Computed values

ordered SnS0.5Te0.5(11-20) surface [R-3m], 8.5 Å thick film | GGA-PBEsol | nearest-neighbor distance averaged over all atoms: 2.719 Å | extent of the slab's atomic coordinates along the surface normal: 6.514 Å | shortest interatomic distance: 2.635 Å
iron antimonate, thin film exposing the (110) face, thickness: approx. 7 Å, indexing: ordered cell, substitution: Se for outermost O | GGA-PBE | nearest-neighbor distance averaged over all atoms: 2.053 Å | geometric thickness (center to center of the outermost atoms): 9.146 Å | distance from a substituted site to the nearest host atom in the film: 2.368 Å